Simulation summary

* cubic NbMnCo4 (F-43m, #216): r2SCAN μ_Nb -0.55 Bohr magnetons, μ_Mn 3.64 Bohr magnetons, μ_Co 1.73 Bohr magnetons
* monoclinic Pd4AuSn (C2/m, #12): r2SCAN Pd 4d PDOS per atom integrated over occupied states 9.4, EF-referenced center of mass of the occupied Pd 4d partial DOS -2.59 eV, Au 5d PDOS per atom integrated over occupied states 9.7, EF-referenced center of mass of the occupied Au 5d partial DOS -4.48 eV, Sn 5s PDOS per atom integrated over occupied states 1.4, EF-referenced center of mass of the occupied Sn 5s partial DOS -8.22 eV
* tetragonal rubidium tetrafluoroaluminate (P4/mmm, #123): r2SCAN bulk/shear modulus ratio 1.82, longitudinal sound velocity vL 5.51 km s⁻¹, vt 3.10 km s⁻¹, Debye sound velocity vD 3.45 km s⁻¹, Debye temperature θD 427 K, κ_min 1.1 W/(m K)
* monoclinic K2DyBiSe4 (P2/m, #10): r²SCAN+rVV10 closest Dy–Se contact distance 2.88 Å, closest Bi–Se contact distance 2.94 Å, closest K–Se contact distance 3.25 Å
* hexagonal Ca7Au3 (P63mc, #186): r2SCAN ρλ figure of merit along the worst transport axis 29.5 ×10⁻¹⁶ Ω m²
* cubic MgTaRuRh (F-43m, #216): r2SCAN Ta 5d PDOS per atom integrated over occupied states 3.8, EF-referenced center of mass of the occupied Ta 5d partial DOS -3.40 eV, Ru 4d PDOS per atom integrated over occupied states 7.6, EF-referenced center of mass of the occupied Ru 4d partial DOS -2.77 eV, Rh 4d PDOS per atom integrated over occupied states 8.4, EF-referenced center of mass of the occupied Rh 4d partial DOS -3.52 eV
* rhombohedral K4BiSc3O8 (R-3m, #166): r2SCAN average volume per atom 14.6 Å³ per atom
* La3BiCu2O8 (P4mm): r2SCAN bulk elastic modulus 136 GPa
* cubic Sr2BiNbO6 (Pn-3, #201): HSE06 calculated direct band gap 3.20 eV, calculated electronic band gap Eg with SOC included 2.63 eV, calculated smallest same-k valence-to-conduction gap with SOC 2.63 eV
* tetragonal Ti3Co2Ni (P4/mmm, #123): r2SCAN maximum local spin magnetic moment μ_spin within a sphere 1.43 Bohr magnetons
* orthorhombic NaAgSnBr4 (Imma, #74): r²SCAN+rVV10 energy above the ground-state hull 45 meV/atom, cohesion energy 2.91 eV per atom, calculated density 4.38 g cm⁻³, energy of formation including the spin-orbit interaction -0.942 eV per atom
* hexagonal Ca2CuAuAs2 (P-6m2, #187): r2SCAN reflectance at 450 nm 47 %, reflectance at 550 nm 49 %, reflectance at 633 nm 48 %, reflectance at 650 nm 46 %
* monoclinic KAuS3 (C2/c, #15): r²SCAN+rVV10 E(VB) − E(VB−1) 0.28 eV
* monoclinic Tl3TiCl6 (P21/c, #14): r²SCAN+U+rVV10 avg. spin mag. moment per Ti (own + induced) 1 Bohr magnetons
* rhombohedral ordered Ta0.75Nb0.25Te2 (R-3m, #166): r²SCAN+rVV10 magnetization M 0.00 Bohr magnetons per atom
* Sr2AgAl3Ge4 (P-4m2): r2SCAN ρλ figure of merit along the worst transport axis 98.4 ×10⁻¹⁶ Ω m²